Calculated properties

formula	symmetry	system	method	remark	result	observed
In1 Mo2 N5 Th1	P4/nmm	-	r2SCAN	-	net spin moment 0.00 μB/atom	-
BaMg2In2N4	I41/a	-	r2SCAN	-	cell volume per atom 15.3 Å3/atom	-
Al1 N4 Y3	Cmcm	-	r2SCAN	-	density ρ 5.26 g cm⁻³; ΔE vs. competing phases 209 meV per atom; cohesive energy (E$_{coh}$) 6.06 eV per atom	-
α-AgVO3	C2/c	-	HSE06	-	calculated smallest valence-to-conduction band separation at the same k-point 3.18 eV; calculated E$_{gap}$ with SO coupling 3.13 eV	-
Co1 O6 Sc2 Zr1	I4/mmm	-	r2SCAN+U	-	calculated energy band gap 2.16 eV	-
O10 S1 Si4	C2	-	r2SCAN+rVV10	-	shear elastic modulus 23 GPa; Young's modulus of elasticity 59 GPa	-
Ba6Bi2O11	Cm	no spin	r2SCAN	-	cell volume per atom 19.6 Å3/atom	-
magnesium fluoride (MgF$_{2}$)	Pn-3m	-	r2SCAN	-	ΔE$_{f}$ -3.60 eV per atom	MgF2 (sellaite, P42/mnm): formation enthalpy = -1102 kJ/mol, or -3.807 eV/atom (298 K)
Cr7 Ge1	P-4m2	-	PBEsol	-	highest magnetic moment on any atom 1.12 μB; volume magnetization μ$_{0M}$ 0.27 T; absolute value of the spin polarization at E$_{F}$ 30 %	-
Fe7Rh4Ga	P-3m1	-	r2SCAN	-	shear elastic modulus 92 GPa; Young's modulus of elasticity 239 GPa	-
TaReOsAl	F-43m	(211) surface	r2SCAN	-	surface formation energy 3.22 J m-2	-
Al4GeC2	R-3m	-	r2SCAN	-	ΔE$_{f}$ -0.04 eV per atom	-
Tl3SrBiTe4	Cm	(001) surface	r2SCAN+rVV10	-	surface formation energy 0.29 J m-2	-
molybdenum oxydibromide (MoOBr$_{2}$)	C2/c	-	HSE06+D3	-	calculated smallest valence-to-conduction band separation at the same k-point 1.68 eV; density ρ 4.60 g cm⁻³	-
Li1 O2 Ti1	Fd-3m	-	r2SCAN	-	maximum hopping amplitude t$_{max}$ of the frontier d bands 0.447 eV; energy spread of the frontier d-orbital levels 0.11 eV; frontier d-band width W 2.85 eV; dimension of the network formed by the dominant hoppings t$_{ij}$ 3	-
Ba2 Cu3 O7 Sr1	Pmmm	-	r2SCAN	-	density ρ 6.23 g cm⁻³; ΔE vs. competing phases 56 meV per atom; cohesive energy (E$_{coh}$) 4.65 eV per atom; density of states at the Fermi energy 0.37 per eV per atom	-
Nd1 O5 Ru2	Pnma	-	r2SCAN	4f moments left out	net spin moment 0.00 μB/atom	-
Ga5 In1 N4	P3m1	-	r2SCAN	-	cell volume per atom 13.5 Å3/atom	-
TeS7	P21/c	light: 450, lifetime: 1, gap: HSE06, bands: semilocal, shift: -0.3	AMSET (on r2SCAN's bands)	with an input set by hand	electron drift mobility in the PV cell 15.9 cm²/Vs; hole mobility in the cell 4.5 cm²/Vs	-
Hf3 Si5	I4$_{1}$/amd	-	r2SCAN	-	net spin moment 0.00 μB/atom	-
rhombohedral germanium telluride(11-20) surface	-	-	r2SCAN+rVV10	-	surface formation energy 0.47 J m-2	-
Co1 Pd1 Sr1	P2$_{1}$/m	-	r2SCAN	the magnetic order is undecided	net spin moment 0.61 μB/atom	-
Mn1 Sc1 Si1	Pnma	-	r2SCAN	-	density ρ 4.28 g cm⁻³; cohesive energy (E$_{coh}$) 4.65 eV per atom; density of states at the Fermi energy 0.611 per eV per atom	Mn1 Sc1 Si1 (Fe2P type, P-62m): density = 4.44 g/cm³ (X-ray density, X-ray diffraction)
Al1 Ir1 O3	Pc	-	r2SCAN	-	cell volume per atom 9.9 Å3/atom	-